First-principles data

Sc$_5$MoN$_6$ in C2/m, monoclinic, (010) surface, 9.3 Å thick layer / DFT (PBEsol) / density of states within about 0.2 eV of the Fermi level: 0.500 states/eV per atom
TiW3 in Immm, (010) surface, 6.6 Å film / r2SCAN meta-GGA / density of states within about 0.2 eV of the Fermi level: 1.059 states/eV per atom
MgSc$_4$PtCu$_2$ in R$\bar{3}$m, rhombohedral / WC / density of states within about 0.2 eV of the Fermi level: 0.796 states/eV per atom
Ag$_3$Al, (11-20) film, around 9 angstroms thick, outermost silver swapped out for gold / DFT-LDA / density of states within about 0.2 eV of the Fermi level: 0.303 states/eV per atom
La$_6$In$_2$Sb in P$\bar{6}$2m, hexagonal, (10$\bar{1}$0) surface, 7.5 Å thick layer / HSE06 hybrid DFT / density of states within about 0.2 eV of the Fermi level: 1.298 states/eV per atom
BaAu$_5$ in P6/mmm, hexagonal, (10$\bar{1}$0) surface, 12.0 Å thick layer / HISS (remark: doubtful) / density of states within about 0.2 eV of the Fermi level: 0.293 states/eV per atom
WIrRh, (010) film, thickness t ≈ 9 Å (ordered-cell indices), Ru substitution at the outermost Ir sites / HSE06 hybrid DFT / density of states within about 0.2 eV of the Fermi level: 0.830 states/eV per atom
TiPdAu in I4mm / MVS / density of states within about 0.2 eV of the Fermi level: 0.531 states/eV per atom / mean Fermi velocity: 3.500 10⁵ m/s